Pd2CoNi in P-6m2; PBEsol; formation energy 0.10 eV/atom
ScGa2AlO6 (scandium gallium aluminum oxide) in R3, No. 146; PBEsol; formation energy -2.61 eV/atom
YScAlN3 (yttrium scandium aluminum nitride) in C2/m, No. 12; MS2 (remark: doubtful: it includes the strain energy of another functional's geometry); formation energy -1.57 eV/atom
Zr8Mo4CN3 in P-3m1, No. 164; PBEsol; formation energy -0.60 eV/atom